RuCoNi$_{2}$Si$_{8}$ (ruthenium cobalt nickel silicide) (space group Fmmm, No. 69) | r2SCAN-L | density of electronic states g(E) within roughly 0.4 eV on either side of the Fermi level: 0.300 states/eV per atom
Fe$_{3}$AlSi$_{2}$ (iron aluminum silicide) (space group P4/mmm, No. 123), cobalt at the iron position (next to 4 Al, 6 Fe and 4 Si), 1/12 substitution | rMS-RPBEl | density of electronic states g(E) within roughly 0.4 eV on either side of the Fermi level: 0.380 states/eV per atom